Computed values

HSE06 hybrid DFT gives a neutral Sc antisite on the Rh site (Sc_Rh) (site 2 of 2) in FeRh3Sc4 in I4/mmm (32-atom simulation cell, with respect to the elemental phases) (remark: doubtful: it includes the strain energy of another functional's geometry) a defect formation enthalpy ΔHf of 3.7 eV.